{"compound": "AuAgBa2Sb2", "space_group": "P-6m2, no. 187", "method": "r2SCAN", "density [g/cm^3]": 7.219, "nearest-neighbor distance averaged over all atoms [Å]": 3.070, "lattice constant a [Å]": 4.827, "cell length c [Å]": 9.381, "mean distance d_avg of the 3 nearest atoms from the Sb site [Å]": 2.787}
{"compound": "AlGaTlP3", "space_group": "P3m1, no. 156", "method": "r2SCAN", "density [g/cm^3]": 4.843, "nearest-neighbor distance averaged over all atoms [Å]": 2.397, "lattice constant a [Å]": 3.984, "cell length c [Å]": 9.830, "mean distance d_avg of the 4 nearest atoms from the Tl site [Å]": 2.544}
{"compound": "CSi5", "space_group": "I-4m2, no. 119", "method": "r2SCAN", "density [g/cm^3]": 2.559, "nearest-neighbor distance averaged over all atoms [Å]": 2.168, "lattice constant a [Å]": 3.580, "cell length c [Å]": 15.43, "mean distance d_avg of the 4 nearest atoms from the C site [Å]": 2.050}
{"compound": "GaAlPBi", "space_group": "P3m1, no. 156", "method": "r2SCAN", "density [g/cm^3]": 5.448, "nearest-neighbor distance averaged over all atoms [Å]": 2.470, "lattice constant a [Å]": 4.145, "cell length c [Å]": 6.895, "mean distance d_avg of the 4 nearest atoms from the Bi site [Å]": 2.667}
{"compound": "P4Se3O4", "space_group": "Amm2, no. 38", "method": "r2SCAN", "density [g/cm^3]": 3.158, "nearest-neighbor distance averaged over all atoms [Å]": 1.778, "lattice constant a [Å]": 9.685, "cell parameter along the b axis [Å]": 3.280, "cell length c [Å]": 14.06, "mean distance d_avg of the 4 nearest atoms from the P site [Å]": 2.268}
{"compound": "ordered Cs0.25Rb0.25K0.5I", "space_group": "P2/m, no. 10", "method": "r2SCAN", "density [g/cm^3]": 3.367, "nearest-neighbor distance averaged over all atoms [Å]": 3.611, "lattice constant a [Å]": 8.984, "cell parameter along the b axis [Å]": 5.178, "cell length c [Å]": 9.034, "∠(a, c) of the conventional cell [degrees]": 109.3}
{"compound": "RuTiO3", "space_group": "R-3, no. 148", "method": "r2SCAN", "density [g/cm^3]": 6.297, "nearest-neighbor distance averaged over all atoms [Å]": 1.991, "lattice constant a [Å]": 5.265, "cell length c [Å]": 12.98, "mean distance d_avg of the 6 nearest atoms from the Ru site [Å]": 2.084}
{"compound": "V3Ta3CN2", "space_group": "P3m1, no. 156", "method": "r2SCAN", "density [g/cm^3]": 11.22, "nearest-neighbor distance averaged over all atoms [Å]": 2.073, "lattice constant a [Å]": 3.000, "cell length c [Å]": 13.97, "mean distance d_avg of the 3 nearest atoms from the V site [Å]": 2.030}
{"compound": "RuTi3", "space_group": "Fm-3m, no. 225", "method": "r2SCAN", "density [g/cm^3]": 6.459, "nearest-neighbor distance averaged over all atoms [Å]": 2.734, "lattice constant a [Å]": 6.313, "minimum distance from Ru to any other atom [Å]": 2.734}
{"compound": "ordered W0.5Mo0.5SeS", "space_group": "P1, no. 1", "method": "r²SCAN+D3(BJ)", "density [g/cm^3]": 7.218, "nearest-neighbor distance averaged over all atoms [Å]": 2.439, "lattice constant a [Å]": 6.460, "cell parameter along the b axis [Å]": 6.461, "cell length c [Å]": 6.627, "mean bond length at the Se site for 3-fold coordination [Å]": 2.529}
{"compound": "ordered Sn0.1Ge0.1Si0.8", "space_group": "Cm, no. 8", "method": "r2SCAN", "density [g/cm^3]": 3.195, "nearest-neighbor distance averaged over all atoms [Å]": 2.377, "lattice constant a [Å]": 13.06, "cell parameter along the b axis [Å]": 3.937, "cell length c [Å]": 9.654, "∠(a, c) of the conventional cell [degrees]": 119.4}
{"compound": "TaWGeSi3", "space_group": "Cm, no. 8", "method": "r2SCAN", "density [g/cm^3]": 10.07, "nearest-neighbor distance averaged over all atoms [Å]": 2.637, "lattice constant a [Å]": 8.673, "cell parameter along the b axis [Å]": 3.269, "cell length c [Å]": 6.544, "∠(a, c) of the conventional cell [degrees]": 112.0}
{"compound": "Sc5GaN6", "space_group": "Cm", "method": "r2SCAN", "density [g/cm^3]": 3.761, "nearest-neighbor distance averaged over all atoms [Å]": 2.048, "lattice constant a [Å]": 5.888, "cell parameter along the b axis [Å]": 10.22, "cell length c [Å]": 5.883, "∠(a, c) of the conventional cell [degrees]": 109.2}
{"compound": "GaInCuKTe4", "space_group": "I-4, no. 82", "method": "r2SCAN", "density [g/cm^3]": 4.930, "nearest-neighbor distance averaged over all atoms [Å]": 2.739, "lattice constant a [Å]": 7.123, "cell length c [Å]": 10.59, "mean distance d_avg of the 4 nearest atoms from the K site [Å]": 3.298}
{"compound": "Zn5Se3STe", "space_group": "Cm", "method": "PBEsol", "density [g/cm^3]": 5.292, "nearest-neighbor distance averaged over all atoms [Å]": 2.410, "lattice constant a [Å]": 20.82, "cell parameter along the b axis [Å]": 4.008, "cell length c [Å]": 5.652, "∠(a, c) of the conventional cell [degrees]": 105.7}
{"compound": "CdNaCs2F6", "space_group": "Fm-3m, no. 225", "system": "ε_biax = +2.4% in the (001) plane", "method": "r2SCAN", "density [g/cm^3]": 4.681, "nearest-neighbor distance averaged over all atoms [Å]": 2.365, "shortest Cs nearest-neighbour distance [Å]": 3.167, "maximum distance from Cs to its first-shell neighbors [Å]": 3.229, "strain perpendicular to the (001) plane [%]": -1.685}